* amorphous indium gallium zinc oxide (In:Ga:Zn = 4:2:3 in atomic ratio) with interstitial hydrogen, mean over O sites bonded to 2 In + 2 Ga: DFT-r2SCAN (remark: a learned potential made the glass; not checked against measurements) relative energy with respect to the average oxygen site, charge +1 0.09 eV
* O-vacancy defect in a-In-Ga-Zn-O of metal composition In:Ga:Zn = 1:3:6 (atomic), mean over O sites bonded to 1 Ga + 2 Zn: DFT-r2SCAN (remark: a learned potential made the glass; not checked against measurements) relative energy with respect to the average oxygen site, charge +2 0.03 eV